First-principles data

Crystal  Space group  Theory  Result
ordered RbTe₀.₅S₀.₅  Pnma, orthorhombic  r2SCAN+rVV10  volume 35.7 Å^3/atom
Li₄Y₃PuTe₈  R3̄m, rhombohedral  r2SCAN+rVV10  heat of formation -1.48 eV atom⁻¹
YSbF₈  P2₁/m, monoclinic  r²SCAN  average Bader volume of Y 12.0 Å3; average Bader volume of Sb 8.2 Å3; average Bader volume of F 14.3 Å3
Sc₂Pd₉Bi  P4/mmm, tetragonal  r²SCAN  imaginary part of the interband dielectric function at 3 eV 14; imaginary part of the interband dielectric function at 5 eV 7.2
Mg₄CuAu₅  P4/mmm, tetragonal  r²SCAN  number of electrons in occupied 3d states per Cu atom 9.8; centre of gravity of the occupied Cu 3d states with respect to the Fermi energy -2.48 eV; number of electrons in occupied 5d states per Au atom 9.8; centre of gravity of the occupied Au 5d states with respect to the Fermi energy -5.04 eV
Ta₆MnAl₆  R3̄m, rhombohedral  r²SCAN  tantalum 5d density of states at the Fermi energy per eV per tantalum atom 0.53; manganese 3d density of states at the Fermi energy per eV per manganese atom 0.65; aluminum 3p density of states at the Fermi energy per eV per aluminum atom 0.078
ordered FeTe₀.₇₅Se₀.₂₅  Cmm2, orthorhombic  r2SCAN+rVV10  maximum spin moment within an atomic sphere 3.05 μB; total energy of the lowest non-AM ordering minus that of the lowest AM ordering -246 meV per magnetic atom
Sr₅Ag₂Sn  I4/mcm, tetragonal  r²SCAN  L* (CIELAB colour) 78; CIELAB a* (+ red, − green) 0.00; yellowness (b*) 6; C* (CIELAB color) 6
FeRuO₄  P2₁/c, monoclinic  HSE06  max. abs. magnetic moment per Fe atom (within atomic spheres) 3.99 μB; max. abs. magnetic moment per Ru atom (within atomic spheres) 1.51 μB; max. abs. magnetic moment per O atom (within atomic spheres) 0.18 μB
Pd3Zn4  Immm  r²SCAN  minimum palladium–zinc bond distance d_min 2.62 Å; d_NN(Zn–Zn) 2.62 Å
BiNb3Te3  P63/m  r2SCAN+rVV10  volume 26.4 Å^3/atom
Zr₂Co₂In  P4/mbm, tetragonal  r²SCAN  resistivity–mean free path product along the worst axis 25.9 ×10⁻¹⁶ Ω m²